{"formula": "β-Si3N4(0001) with NH2 at 6.0 × 10¹⁴ cm⁻² and NH at 6.0 × 10¹⁴ cm⁻²", "case": "reaction Ga-N-H* + TiCl4 → Ga-N-TiCl3* + HCl (next cycle's ligand exchange; following N-H* + GaMe3 → N-GaMe2* + CH4 and then N-GaMe2* + NH3 → N-GaMe(NH2)* + CH4 and then N-GaMe(NH2)* + NH3 → N-Ga(NH2)2* + CH4; the grafted Ga is bonded to one N and one NH2 of the surface), 1.50 nm² cell", "xc": "HSE06-D3(BJ)//r²SCAN+rVV10 with a ωB97M-V cluster correction", "remark": "r2SCAN+rVV10 missed its lab check on barriers; a higher saddle may lie on the way", "activation barrier (largest rise from a minimum to a saddle) [eV]": 1.10, "transition-state energy (relative to the separated reactants) [eV]": -1.09, "reverse barrier (largest rise from a minimum to a saddle) [eV]": 0.23}
{"formula": "pristine InAs(110) surface", "case": "reaction SiH3(NiPr2) → SiH3* + NiPr2* (dissociative adsorption), 1.57 nm² cell", "xc": "RPBE//r²SCAN+rVV10", "remark": "r2SCAN+rVV10 missed its lab check on barriers; a lower path may exist", "activation barrier (from the adsorbed state) [eV]": 1.30, "transition-state energy (relative to the separated reactants) [eV]": 2.06, "reverse barrier [eV]": 0.86, "overall barrier (largest rise from any state to a later one) [eV]": 2.06}
{"formula": "H/Si(110) at a coverage of one H on every top-layer Si atom", "case": "etch step H2O2(g) → H2O (near the surface, with no covalent bond to it) + O (on the site's own Si and its neighbour H), with the surface's Si-H (the named bond) parted (the first reaction of H2O2 near the Si-H end group's bond of (*Si)(*SiH)2SiH), 1.25 nm² cell", "xc": "r²SCAN+rVV10", "remark": "this method missed its lab check on barriers; another bond may react more easily", "activation barrier (from the adsorbed state) [eV]": 0.79, "transition-state energy (relative to the separated reactants) [eV]": 0.57, "reverse barrier [eV]": 5.06, "overall barrier (largest rise from any state to a later one) [eV]": 0.79}
{"formula": "β-ZrF4 (100) surface", "case": "ligand transfer F* + Zn(CH3)2 → CH3* + ZnF(CH3), which hands CH3 to a top Zr atom (originally bonded to 6 F), 1.54 nm² cell", "xc": "rev-vdW-DF2//r²SCAN+rVV10", "remark": "r2SCAN+rVV10 missed its lab check on barriers; the saddle covers only part of the step; the saddle may be that of another motion", "activation barrier (from the adsorbed state) [eV]": 0.11, "transition-state energy (relative to the separated reactants) [eV]": -0.24, "reverse barrier (from the adsorbed products) [eV]": 0.06, "overall barrier (largest rise from any state to a later one, desorption included) [eV]": 1.61}
{"formula": "α-cristobalite SiO2(101) at a hydroxyl coverage of 4.9 nm⁻² (one OH per silanol Si)", "case": "reaction Si-O-H* + LaCp3 → Si-O-La(C5H5)2* + CpH (next cycle's ligand exchange; following O-H* + SiCl4 → O-SiCl3* + HCl and then O-SiCl3* + H2O → O-SiCl2(OH)* + HCl and then O-SiCl2(OH)* + H2O → O-SiCl(OH)2* + HCl and then O-SiCl(OH)2* + H2O → O-Si(OH)3* + HCl; the grafted Si is bonded to one O of the surface), 1.63 nm² cell", "xc": "RPBE//r²SCAN+rVV10", "remark": "r2SCAN+rVV10 missed its lab check on barriers", "activation barrier (from the adsorbed state) [eV]": 0.53, "transition-state energy (relative to the separated reactants) [eV]": 0.69, "reverse barrier (from the adsorbed products) [eV]": 0.56}
{"formula": "H/Ge(111) at a coverage of one H on every top-layer Ge atom", "case": "etch step (*Ge)3GeH + N2O(g) → (*Ge)2GeH-O-*Ge + N2(g) (N2O inserting O into the Ge-Ge back bond), 1.25 nm² cell", "xc": "HSE06-D3(BJ)//r²SCAN+rVV10 with a ωB97M-V cluster correction", "remark": "r2SCAN+rVV10 missed its lab check on barriers; a lower path may exist", "activation barrier (from the adsorbed state) [eV]": 2.51, "transition-state energy (relative to the separated reactants) [eV]": 2.35, "reverse barrier (from the adsorbed products) [eV]": 5.18, "overall barrier (largest rise from any state to a later one, desorption included) [eV]": 2.51}
{"formula": "hydroxylated monoclinic HfO2 (001) with a bridging OH density of 7.6 nm⁻²", "case": "reaction O-H* + O-Ta(NMe2)4* → (O)2Ta(NMe2)3* + HNMe2 (later ligand exchange; following O-H* + Ta(NMe2)5 → O-Ta(NMe2)4* + HNMe2; the grafted Ta is bonded to two O and one OH of the surface), 1.06 nm² cell", "xc": "RPBE//r²SCAN+rVV10", "remark": "r2SCAN+rVV10 missed its lab check on barriers; a higher saddle may lie on the way", "activation barrier [eV]": 0.32, "reverse barrier (from the adsorbed products) [eV]": 1.25}
{"formula": "diamond(110) otherwise covered with H", "case": "reaction C2H2(g) → C2H2* (addition to dangling bonds; one C atom bonds to the bare site) at a bare C atom, a neighbouring C bears H, 1.07 nm² cell", "xc": "r²SCAN+rVV10", "remark": "this method missed its lab check on barriers", "activation barrier (from the adsorbed state) [eV]": 0.49, "transition-state energy (relative to the separated reactants) [eV]": 0.24, "reverse barrier [eV]": 0.72, "overall barrier (largest rise from any state to a later one) [eV]": 0.49}
{"formula": "bare monoclinic ZrO2(-111)", "case": "reaction Ti(NMe2)4 → Ti(NMe2)3* + NMe2* (dissociative adsorption), 1.33 nm² cell", "xc": "HSE06-D3(BJ)//r²SCAN+rVV10", "remark": "r2SCAN+rVV10 missed its lab check on barriers; a higher saddle may lie on the way", "activation barrier (from the adsorbed state) [eV]": 0.80, "transition-state energy (relative to the separated reactants) [eV]": -2.43, "reverse barrier [eV]": 0.10, "overall barrier (largest rise from any state to a later one) [eV]": 0.80}
{"formula": "pristine TiN(100) surface", "case": "reaction TiCl4 → TiCl3* + Cl* (dissociative adsorption), 1.16 nm² cell", "xc": "rev-vdW-DF2//r²SCAN+rVV10", "remark": "r2SCAN+rVV10 missed its lab check on barriers; a structure isn't fully relaxed", "activation barrier (from the adsorbed state) [eV]": 1.22, "transition-state energy (relative to the separated reactants) [eV]": -2.62, "reverse barrier [eV]": 0.16}
{"formula": "3C-SiC(001)-2x1, H-covered except at the site", "case": "reaction CH3* → CH2* + H* (decomposition of an adsorbed fragment; the group's H moves to a surface Si atom that is bonded to its site) at the two atoms of one dimer (Si-CH3 and bare Si), 1.52 nm² cell", "xc": "HSE06-D3(BJ)//r²SCAN+rVV10", "remark": "r2SCAN+rVV10 missed its lab check on barriers", "activation barrier [eV]": 2.33, "reverse barrier [eV]": 1.75}
{"formula": "fluorinated wurtzite ZnO (10-10) surface with an F coverage of 11.9 nm⁻²", "case": "ligand transfer F* + SiH2Cl2 → Cl* + SiH2FCl, which hands Cl to a top Zn atom (originally bonded to 4 F and 1 O), 1.34 nm² cell", "xc": "r²SCAN+rVV10", "remark": "this method missed its lab check on barriers; the surface is metastable, as it has a lower form", "activation barrier (from the adsorbed state) [eV]": 0.43, "transition-state energy (relative to the separated reactants) [eV]": -0.12, "reverse barrier (from the adsorbed products) [eV]": 1.50, "overall barrier (largest rise from any state to a later one, desorption included) [eV]": 0.63}
{"formula": "adsorbate-free amorphous Al2O3", "case": "etch step CHF3(g) → CF2 (near the surface, with no covalent bond to it) + F (on 1 Al) + H (on 1 O) (CHF3 breaking its C-F bond), 1.11 nm² cell", "xc": "HSE06-D3(BJ)//r²SCAN+rVV10", "remark": "not checked against measurements; one patch of a glass that a learned potential made; other bonds change too", "activation barrier (from the adsorbed state) [eV]": 0.69, "transition-state energy (relative to the separated reactants) [eV]": 0.17, "reverse barrier [eV]": 0.34}
{"formula": "hydroxylated rutile SnO2(110), with 4.7 terminal OH and 4.7 bridging OH per nm²", "case": "reaction O-H* + WF6 → O-WF5* + HF (first ligand exchange), 1.29 nm² cell", "xc": "RPBE//r²SCAN+rVV10", "remark": "r2SCAN+rVV10 missed its lab check on barriers; sensitive to the slab's thickness", "activation barrier (from an intermediate) [eV]": 0.41, "transition-state energy (relative to the separated reactants) [eV]": 1.03, "reverse barrier (largest rise from a minimum to a saddle) [eV]": 0.78, "overall barrier (largest rise from any state to a later one, desorption included) [eV]": 1.03}
{"formula": "alpha-AlF3 (01-12), 6-fold coordinated site", "case": "ligand transfer F* + BBr3 → Br* + BFBr2, which hands Br to a top Al atom (originally bonded to 6 F), 1.92 nm² cell", "xc": "rev-vdW-DF2//r²SCAN+rVV10", "remark": "r2SCAN+rVV10 missed its lab check on barriers", "activation barrier (from the adsorbed state) [eV]": 0.56, "transition-state energy (relative to the separated reactants) [eV]": -0.28, "reverse barrier (from the adsorbed products) [eV]": 0.77}
{"formula": "bare anatase TiO2(101)", "case": "reaction Sn(NMe2)4 → Sn(NMe2)3* + NMe2* (dissociative adsorption), 1.16 nm² cell", "xc": "HSE06-D3(BJ)//r²SCAN+rVV10", "remark": "r2SCAN+rVV10 missed its lab check on barriers; crowded by its periodic images", "activation barrier (from the adsorbed state) [eV]": 0.03, "transition-state energy (relative to the separated reactants) [eV]": -2.50, "reverse barrier [eV]": 0.09, "overall barrier (largest rise from any state to a later one) [eV]": 0.03}
{"formula": "ScF3(100) at its fivefold site", "case": "ligand transfer F* + SnCl4 → Cl* + SnFCl3, which hands Cl to a top Sc atom (originally bonded to 5 F), 1.62 nm² cell", "xc": "RPBE//r²SCAN+rVV10", "remark": "r2SCAN+rVV10 missed its lab check on barriers; no saddle was found", "activation barrier (from the adsorbed state) [eV]": 0.39, "overall barrier (largest rise from any state to a later one, desorption included) [eV]": 0.63}
{"formula": "amorphous Al3O3N", "case": "reaction Al-O + NH3 → Al-NH2 + H-O of one molecule with one Al-O bond, at one 1.98 Å bond picked for a low transition state, with the attacked Al bonded to 4 O and 1 N, and the leaving O to 3 Al at angles of 89° and 138° to the bond", "xc": "r²SCAN on r²SCAN+rVV10 geometries", "remark": "barely checked against measurements; a learned potential made the glass; other bonds change too; probably about 0.2 eV too low, to judge by coupled cluster on molecules; the search is unsure in glasses with a metal; includes the molecule's move from another atom, where it may react more easily; the attacked bond doesn't fully break; a higher saddle may lie on the way", "activation barrier (from the molecule's lowest state beside the bond) [eV]": 0.58}
{"formula": "clean AlSb (110) facet", "case": "reaction AsH2C(CH3)3(g) → AsHC(CH3)3* + H* (dissociative adsorption; AsHC(CH3)3 goes to the Al atom and H to the Sb atom) at two bonded surface atoms (bare Al and bare Sb), 1.61 nm² cell", "xc": "r²SCAN+rVV10", "remark": "this method missed its lab check on barriers", "activation barrier (from the adsorbed state) [eV]": 1.26, "transition-state energy (relative to the separated reactants) [eV]": 0.11, "reverse barrier [eV]": 0.69}
{"formula": "dimerized Si0.5Ge0.5(100)-(2×1) with all dimer atoms singly capped by hydrogen", "case": "etch step (*Si)GeF3 + HF(g) + H2O(g) → *SiH + GeF4(g) + H2O(g) (HF breaking the last Ge-Si back bond, with H2O as the proton's relay; once the site has reacted with 2 HF), at the Ge that starts bonded to F at 1.73, F at 1.75, F at 1.75 and Si at 2.39 Å, whose 2.39 Å bond breaks, 1.22 nm² cell", "xc": "HSE06-D3(BJ)//r²SCAN+rVV10 with a ωB97M-V cluster correction", "remark": "r2SCAN+rVV10 missed its lab check on barriers; a lower path may exist; one random arrangement of the alloy", "activation barrier (from the adsorbed state) [eV]": 2.70, "transition-state energy (relative to the separated reactants) [eV]": 1.82}
{"formula": "GaN(0001), with NH2 on three in four of the top Ga atoms and NH3 on the rest", "case": "etch step *Ga + *NH2 + HF(g) + NH3(g) → *Ga-F + NH3(g) + NH3(g) (HF turning NH2 into NH3, with NH3 as the proton's relay), 1.05 nm² cell", "xc": "RPBE//r²SCAN+rVV10", "remark": "not checked against measurements; the polar slab has an unscreened field", "activation barrier (from an intermediate) [eV]": 1.64, "transition-state energy (relative to the separated reactants) [eV]": 1.01, "reverse barrier (from an intermediate) [eV]": 0.77}
{"formula": "amorphous HfF4 (a-HfF4)", "case": "ligand transfer F* + HI → I* + HF, which hands I to a top Hf atom (originally bonded to 6 F), 1.39 nm² cell", "xc": "rev-vdW-DF2//r²SCAN+rVV10", "remark": "r2SCAN+rVV10 missed its lab check on barriers; one site of one small amorphous model", "activation barrier (from the adsorbed state) [eV]": 0.57, "transition-state energy (relative to the separated reactants) [eV]": 0.22, "reverse barrier (from the adsorbed products) [eV]": 0.16, "overall barrier (largest rise from any state to a later one, desorption included) [eV]": 0.71}
{"formula": "clean InN(000-1) surface with indium adatoms in a (2×2) arrangement", "case": "reaction Al(CH3)3(g) → Al(CH3)2* + CH3* (dissociative adsorption; Al(CH3)2 goes to the N rest atom and CH3 to the In adatom) at an adatom and the nearest rest atom (bare In and bare N), 1.30 nm² cell", "xc": "rev-vdW-DF2//r²SCAN+rVV10", "remark": "r2SCAN+rVV10 missed its lab check on barriers", "activation barrier (from the adsorbed state) [eV]": 0.02, "transition-state energy (relative to the separated reactants) [eV]": -2.42, "reverse barrier [eV]": 0.80}
{"formula": "SrTiO3 in non-crystalline form", "case": "reaction Ti-O + NH3 → Ti-NH2 + H-O of one molecule with one Ti-O bond, at the bond with the lowest transition state found", "xc": "r²SCAN on r²SCAN+rVV10 geometries", "remark": "barely checked against measurements; a learned potential made the glass; probably about 0.2 eV too low, to judge by coupled cluster on molecules; the search is unsure in glasses with a metal; the attacked bond doesn't fully break", "activation barrier (from the molecule's lowest state beside the bond) [eV]": 0.17}